First-principles data

formula  symmetry  functional  result
Br3 Ga1 Tl2  Immm, orthorhombic  r2SCAN+rVV10  mean Bader basin volume (Tl) 32.4 Å³; mean Bader basin volume (Ga) 25.0 Å³; mean Bader basin volume (Br) 37.9 Å³
Ag5 Ba2 S6 Yb1  C2/m, monoclinic  r2SCAN  mean Bader basin volume (Ag) 19.9 Å³; mean Bader basin volume (Ba) 26.0 Å³; mean Bader basin volume (Yb) 15.1 Å³; mean Bader basin volume (S) 26.3 Å³
Ni1 Rh3 V2  Cmmm, orthorhombic  r2SCAN  mean Bader basin volume (V) 9.4 Å³; mean Bader basin volume (Ni) 11.2 Å³; mean Bader basin volume (Rh) 15.9 Å³
La2Ag3Ga  Imm2  r2SCAN  mean Bader basin volume (La) 24.7 Å³; mean Bader basin volume (Ag) 26.5 Å³; mean Bader basin volume (Ga) 23.2 Å³